According to RPBE//rev-vdW-DF2, the reaction MoCp(CO)2(NO)* → Mo(CO)2(NO)* + (Cp)* on Mo(110) precovered with 1.1 (Cp) per nm² (periodic surface cell of 1.75 square nanometres) (remark: DFT didn't follow the whole path) has an apparent activation barrier, referenced to the gas-phase reactant of -0.53 eV.